Crystal & Symmetry & Case & Theory & Result \\
\hline
K2FeSe2O6 & R-3m & - & DFT (PBEsol) & single-crystal elastic constant C44 11.58 GPa; largest local magnetic moment (spin contribution) 3.484 μ_B; Poisson's ratio from the Hill-averaged bulk and shear moduli 0.320; polycrystalline longitudinal elastic wave velocity vl 4.729 km/s; polycrystalline transverse sound velocity 2.435 km/s; Debye temperature ΘD from the average sound velocity 330.2 K \\
Cu3Ga & Pm-3m & - & DFT (PBEsol) & single-crystal elastic constant C44 81.72 GPa; Poisson's ratio from the Hill-averaged bulk and shear moduli 0.353; polycrystalline longitudinal elastic wave velocity vl 4.927 km/s; polycrystalline transverse sound velocity 2.349 km/s; Debye temperature ΘD from the average sound velocity 343.5 K \\
Ta4W5 & I4/mmm & - & MACE-MPA-0 (machine-learned potential) & single-crystal elastic constant C44 92.84 GPa; Poisson's ratio from the Hill-averaged bulk and shear moduli 0.345; polycrystalline longitudinal elastic wave velocity vl 5.046 km/s; polycrystalline transverse sound velocity 2.454 km/s; Debye temperature ΘD from the average sound velocity 319.7 K \\
HgCd4Te5 & R3m & - & Stillinger-Weber (force field) & single-crystal elastic constant C44 16.98 GPa; Poisson's ratio from the Hill-averaged bulk and shear moduli 0.308; polycrystalline longitudinal elastic wave velocity vl 3.272 km/s; polycrystalline transverse sound velocity 1.724 km/s; Debye temperature ΘD from the average sound velocity 177.2 K \\
Ta5WCr4 & P4/mmm, #123 & - & MACE-MPA-0 (machine-learned potential) & single-crystal elastic constant C44 67.01 GPa; Poisson's ratio from the Hill-averaged bulk and shear moduli 0.338; polycrystalline longitudinal elastic wave velocity vl 5.223 km/s; polycrystalline transverse sound velocity 2.587 km/s; Debye temperature ΘD from the average sound velocity 347.2 K \\
Au4Ga3Bi3 & P3m1, #156 & using the Au4Ga3Sb3 cell parameters & PET-OMAD-S (machine-learned potential) & single-crystal elastic constant C44 4.47 GPa; Poisson's ratio from the Hill-averaged bulk and shear moduli 0.460; polycrystalline longitudinal elastic wave velocity vl 3.046 km/s; polycrystalline transverse sound velocity 0.827 km/s; Debye temperature ΘD from the average sound velocity 100.9 K \\
Al6As5Sb & P3m1, #156 & - & MACE-MPA-0+D3(BJ) (machine-learned potential) & single-crystal elastic constant C44 29.15 GPa; Poisson's ratio from the Hill-averaged bulk and shear moduli 0.327; empirically predicted hardness HV 4.977 GPa; polycrystalline longitudinal elastic wave velocity vl 5.759 km/s; polycrystalline transverse sound velocity 2.921 km/s; Debye temperature ΘD from the average sound velocity 339.9 K \\
Y4Ru2NiGa & R-3m, #166 & - & SevenNet-0 (machine-learned potential) & single-crystal elastic constant C44 27.65 GPa; Poisson's ratio from the Hill-averaged bulk and shear moduli 0.366; polycrystalline longitudinal elastic wave velocity vl 4.180 km/s; polycrystalline transverse sound velocity 1.921 km/s; Debye temperature ΘD from the average sound velocity 235.8 K \\